{"compound": "RuAl", "space_group": "Pm-3m", "system": "randomly placed Si atoms on Al sites, 25.0 per 100 lattice sites, or 50% of the Al sites, atoms at rest, averaged over directions", "method": "r2SCAN + Kubo-Greenwood on PBEsol geometries", "residual (zero-temperature) resistivity [uOhm cm]": 7.6, "specific residual resistivity of the defects ρ_0/c [μΩ cm per % of sites]": 0.30}